Calculated properties

Formula & Space group & Functional & Computed electronic band gap [eV] \\
\hline
Al$_5$Hf$_2$Ir$_5$Os$_5$Ti$_2$Zr & I-4m2, No. 119 & hybrid DFT (HSE06) & 1.07 \\
La3YO6 & Ia-3 & hybrid DFT (HSE06) & 4.55 \\
PbAs2O6 & P-31m & HSEsol & 4.05 \\
GeSbTe2I & R-3m & DFT (r2SCAN) & 0.81 \\